DFT results

BiSc<sub>3</sub>SeTe<sub>5</sub>, 2D sheet / DFT-LDA / computed E<sub>gap</sub> 0.67 eV
LaLu2AlO6 (space group Pmn21) / r2SCAN meta-GGA / computed E<sub>gap</sub> 4.18 eV
trigonal ordered Mg<sub>0.5</sub>Zn<sub>0.5</sub>O (space group P3m1, trigonal), +3% biaxial strain in the (0001) plane / PBE+D3(BJ) / computed E<sub>gap</sub> 1.86 eV; vs observed: Mg0.5Zn0.5O (alloy): band gap = 4.5 eV (film)
monoclinic Ti<sub>2</sub>NiCu (space group P2<sub>1</sub>/m, monoclinic) / r2SCAN meta-GGA / computed E<sub>gap</sub> 0.00 eV